Calculated properties

| crystal | space group | system | functional | remark | result |
|---|---|---|---|---|---|
| monoclinic ZrO2 | P21/c | As on O's site, on the 4e site with 3 Zr + 1 O neighbours at a mean 2.21 Å | DD-RSH-CAM | - | nearest-neighbor As-Zr distance (charge state -1) 2.48 Å; off-center displacement of As (charge state -1) 1.03 Å |
| monoclinic ZrHfO4 | P2_1, no. 4 | As in an interstitial position, alloy with an ordered atomic arrangement | hybrid DFT (HSE06) | the guest may have taken a host atom's site | nearest-neighbor As-Zr distance (charge state -3) 2.47 Å |